Computed values

Formula, Space group, System, Functional, Remark, Result
amorphous In-Ga oxide (In:Ga = 1:5), -, "O atom (bonded to 1 In and 2 Ga at 1.84 to 2.08 Å), defect-free, quenched sample 3", r²SCAN, such values missed their lab check; a learned potential made the glass, ¹⁷O quadrupole coupling constant (C_Q) 4.47 MHz; quadrupole asymmetry parameter η 0.30
unpassivated Al(111) surface, -, "reaction Ni(CO)4 → Ni(CO)3* + CO* (dissociative adsorption), 1.10 nm² cell", r2SCAN+rVV10, -, "change in zero-point energy on adsorption, before reaction -0.03 eV; ΔE_ZPE of the product state, referenced to the separated reactants -0.05 eV"
TaN, P-62m, "interstitial He, most stable site, He taken from He gas", PBEsol on rescaled r2SCAN geometries, not checked against measurements, solution energy without ZPE correction 4.76 eV; ZPE-corrected solution energy (ZPE from r2SCAN) 4.94 eV
shorted MIM capacitor with a wurtzite Al₀.₆₇Sc₀.₃₃N(0001) dielectric and Mo(110) electrodes, -, "8 cation planes thick, ordered alloy with zigzag chains of the rarer cation, bcc Mo strained to fit the film, abrupt single-domain model, with Ta in place of the metal of the electrode's first plane at its top interface, polarized away from the top interface", RPBE on r2SCAN+rVV10 geometries, not checked against measurements, electric field in the film perpendicular to the interfaces (positive in the polarisation direction) 3.8 MV/cm
θ-Al₂O₃, -, "silicon–silicon defect pair (SiAl–SiAl), charge -1, spin 1/2, on the Al site with 4 O at a mean 1.77 Å and the Al site with 6 O at a mean 1.93 Å, about Cs symmetry, nucleus: Si with 3 O at 1.62 to 1.66 Å and 1 Si at 2.23 Å, part of the defect, 2.23 Å from the atom with the most spin", PBEsol on HSE06 geometries, this charge is never the stable one, integrated spin magnetization in the atom's Voronoi volume 0.061 electrons
Ru(0001) (clean), -, "band of the bend of CH bonded to two C and Ru (the 6th highest in wavenumber of 7 such; 3 modes per cell) at the reacting site after the step RuCp2 → Ru(C5H5)* + C5H5*, 1.0 nm² cell", rev-vdW-DF2, not checked against measurements; the product may have lower forms, infrared band strength per cell for out-of-plane polarisation 0.2 km/mol
Ge, Fd-3m, "ordered alloy with Be on 1 of 16 Ge sites, neutral Ge15Be cell of symmetry R3m, in tension along [111], other stresses relaxed", r²SCAN, -, energy relative to the unstrained structure at 1% tensile strain 0.9 meV/atom; energy relative to the unstrained structure at 2.5% tensile strain 5.5 meV/atom; energy relative to the unstrained structure at 5% tensile strain 20.2 meV/atom; energy relative to the unstrained structure at 7.5% tensile strain 43.1 meV/atom; energy relative to the unstrained structure at 10% tensile strain 74.3 meV/atom; energy relative to the unstrained structure at 12.5% tensile strain 112.7 meV/atom
the gas-phase protolysis WO2(CH3O)Cl + CH3OH → WO2(CH3O)2 + HCl, -, -, transition-state theory with Eckart tunneling on PW6B95-D3(BJ)//ωB97X-D3(BJ), the same calculation in ωB97M-V missed its lab check on rates, decadic logarithm of the reaction rate constant in cm³ per molecule per second at 100 °C in the high-pressure limit -18.5; decadic logarithm of the reaction rate constant in cm³ per molecule per second at 200 °C in the high-pressure limit -17.8; decadic logarithm of the reaction rate constant in cm³ per molecule per second at 300 °C in the high-pressure limit -17.2; decadic logarithm of the reaction rate constant in cm³ per molecule per second at 400 °C in the high-pressure limit -16.8